Computed values

According to DFT-r2SCAN, CuAl6 [R-3] has a lattice constant a of 7.370 Å, a c of 6.792 Å, a mass per unit volume of 3.515 g/cm^3, a mean nearest-neighbour distance of 2.724 Å and a Cu–neighbour distance averaged over the 12 closest atoms of 2.767 Å.
According to r2SCAN+SOC, a neutral Hf monovacancy (site 1 of 5) in Hf12Al3Sn [P4/mmm] (32-site supercell, all Δμ = 0 relative to the elemental phases) (remark: doubtful: it includes the strain energy of another functional's geometry) has a formation energy E_f of 2.15 eV.
According to rev-vdW-DF2, MgTiPtPd [F-43m] has an average DOS within approximately ±0.4 eV of the Fermi level of 0.808 states/eV per atom.
At the MACE-MPA-0 (machine-learned potential) level, MgV5Ru6 [Immm] shows a lowest zone-center optical phonon frequency (negative if imaginary) of 109.6 cm-1.
According to vdW-DF3-opt2, Pd2Au6Al(100) surface [C2/m] (d_slab = 7.0 Å) has an average DOS within approximately ±0.2 eV of the Fermi level of 0.331 states/eV per atom.
According to DFT-HSE06, Cr substituting for Ta in Ta2O5 [Pmmn] (25% Cr) (remark: doubtful: differences from other cells or methods may come from unequal k-meshes, smearings or other settings) has a maximum local spin moment of 0.912 Bohr magnetons.
At the r2SCAN+D3(BJ) level, the (110) surface of NaO3Cl [P213] (9.3 Å film) shows a surface formation energy of 0.42 J/m2.
At the DFT (LDA) level, Sc4Te3SeCl4 [Fmm2] (remark: doubtful: it includes the strain energy of another functional's geometry) shows a formation enthalpy of -1.88 eV per atom.
At the PET-OMat-S (machine-learned potential) level, NbV5CoRh [Pmm2] shows a compression modulus of 203 GPa.
According to DFT-r2SCAN, a neutral Al monovacancy (site 1 of 6) in Ru3NiAl6 [Amm2] (30-site supercell, all Δμ = 0 relative to the elemental phases) has a formation energy E_f of 3.47 eV.
According to TASK, the (001) surface of YAgSe2 [P-421m] (4.3 Å film) has an EA of 2.52 eV.
According to MACE-MPA-0 (machine-learned potential), a neutral C monovacancy (site 2 of 2) in ZrTa2C3 [Immm] (30-site supercell, all Δμ = 0 relative to the elemental phases) has a formation energy E_f of 0.87 eV.